gas-phase reaction WI5 → WI4 + I | PBE0-D3(BJ) | W-I distance to the leaving ligand in the reactant 2.655 Å | total Wiberg-Mayer bond order to the leaving ligand 0.98 | relaxed force constant of the bond that breaks 134 N/m | Bader charge on the leaving ligand in the reactant -0.32 e | electronic dissociation energy to unrelaxed fragments 215 kJ/mol